Q: What does PBEsol give for tetragonal Sc6InSn [P4/mmm]?
A: The electron phonon coupling lambda (carriers by spin, minority) is 0.21 and the transport electron phonon coupling (carriers by spin, minority) is 0.24.